Calculated properties

Ca replacing La (Ca_La) (15-fold site) in La2Zn5Sn in P2_1/m (1 in 8) was studied in PET-OMat-S (machine-learned potential), where its substitution energy equals 0.7 eV.
Hf replacing Sc (Hf_Sc) in Mg7Sc in Fm-3m (1 in 8) was studied in optB88-vdW (remark: doubtful: it includes the strain energy of another functional's geometry), where its substitution energy equals 0.6 eV.
Within PET-OMat-S (machine-learned potential), Fe replacing vanadium (Fe_V) in Hf2VTe6 in P-1 (1 in 4) (remark: doubtful: it includes the strain energy of another functional's geometry) is found to have a substitution energy of 1.0 eV.
Zr replacing Ta (Zr_Ta) in TaNb2Ge6 in C222 (1 in 4) was studied in DFT (PBEsol), where its substitution energy equals -1.0 eV.
Within DFT (PBEsol), Pt replacing Cu (Pt_Cu) in MgNi2Cu3 in C2/m (1 in 18) is found to have a substitution energy of -0.9 eV.
Within DFT (PBEsol), Cr replacing Sn (Cr_Sn) in stannite Cu2CdSnSe4 in I-42m (1 in 4) is found to have a substitution energy of 0.7 eV.
Na substituting for Li in RbLiZnO2 in I-4m2 (1 in 5) was studied in DFT (PBEsol), where its substitution energy equals 1.7 eV.
Within r2SCAN meta-GGA, Ge replacing O (Ge_O) (next to 2 Sn) in La2Sn2O7 in Fd-3m (1 in 28) is found to have a substitution energy of 9.1 eV.
Within DFT (PBEsol), Ge substituting for Ga in Ga2Al3N5 in Imm2 (1 in 10) is found to have a substitution energy of 2.2 eV.
Within optB86b-vdW, Ni replacing Fe (Ni_Fe) (8-fold site) in Fe5Ge3 in P6_3/mcm (1 in 20) (remark: doubtful: it includes the strain energy of another functional's geometry) is found to have a substitution energy of -0.1 eV.
Ni replacing Co (Ni_Co) in Ca2CoC2N2 in C2/c (1 in 4) was studied in HSE06 hybrid DFT (remark: doubtful: it includes the strain energy of another functional's geometry), where its substitution energy equals -0.1 eV.
Y substituting for Ba in BaNi3 in P63/mmc (1 in 8) was studied in PET-OMAD-S (machine-learned potential), where its substitution energy equals -0.5 eV.
Within r²SCAN+SOC, Cd replacing Ga (Cd_Ga) in ordered LaGa0.5Al2.5 in Amm2 (1 in 4) is found to have a substitution energy of 0.8 eV.
Within r²SCAN+D3(BJ)-ATM, P replacing O (P_O) in tetragonal PdO in P4_2/mmc (1 in 16) is found to have a substitution energy of 1.0 eV.
Within PET-OMAD-S+D3(BJ) (machine-learned potential), Se replacing S (Se_S) in hawleyite (CdS) (1 in 16) is found to have a substitution energy of 0.4 eV.
Ni replacing Cu (Ni_Cu) in Ti2CuH2 in I4/mmm (1 in 5) was studied in AM05 (remark: doubtful: it includes the strain energy of another functional's geometry), where its substitution energy equals -0.4 eV.
Within SevenNet-l3i5 (machine-learned potential), Al replacing Nb (Al_Nb) in cation-ordered rock-salt Li3NbO4 (1 in 4) is found to have a substitution energy of 4.0 eV.
Within r²SCAN+SOC, P substituting for S (next to 2 Hg and 2 Zn) in HgZn5S3Se3 in Pm (1 in 6) (remark: doubtful: it includes the strain energy of another functional's geometry) is found to have a substitution energy of 1.9 eV.
Within MACE-MPA-0 (machine-learned potential), substitutional Ni (Ni_C) in cubic diamond (C) (1 in 54) is found to have a substitution energy of 5.7 eV.
As replacing Si (As_Si) in linzhiite (FeSi2) (1 in 16) was studied in HSE06 hybrid DFT (remark: doubtful: the cells may be in different spin or electronic states, so their differences needn't come from the stated change), where its substitution energy equals 0.6 eV.
Sn replacing Pt (Sn_Pt) in Ca2PtNiN in P4/mmm (1 in 6) was studied in PET-OMAD-S (machine-learned potential), where its substitution energy equals 0.7 eV.
Within HSE06 hybrid DFT, Al replacing Zn (Al_Zn) in SrZn2P2 in I4/mmm (1 in 10) (remark: doubtful: it includes the strain energy of another functional's geometry) is found to have a substitution energy of 0.4 eV.
Within DFT (PBEsol), Zn replacing In (Zn_In) (6-fold site) in Ni3AgIn2 in P-6m2 (1 in 12) is found to have a substitution energy of 0.5 eV.
Within PET-OMat-S (machine-learned potential), Cu substituting for Fe in Mn2FeNi in P4/mmm (1 in 8) is found to have a substitution energy of 0.1 eV.